{"formula": "amorphous InGaZnO4 (cooled at 270 K/ps)", "case": "O atom (neighbours Ga at 1.84 Å (which has 4 O), Zn at 2.00 Å (4 O), In at 2.11 Å (5 O)), defect-free, quenched sample 1, 1 eV broadening, energy scale calibrated to ZnO's measured peak", "xc": "r²SCAN with half a core hole", "remark": "such values missed their lab check; a learned potential made the glass", "onset of the O K-edge absorption (where the cross-section reaches 0.25 Mb) [eV]": 531.63, "centroid of the O K-edge absorption (over 528 to 548 eV) [eV]": 538.91, "peak energy of the O K-edge absorption (1st of 3 peaks) [eV]": 535.5, "peak energy of the O K-edge absorption (2nd of 3 peaks) [eV]": 538.6, "peak energy of the O K-edge absorption (3rd of 3 peaks) [eV]": 544.8}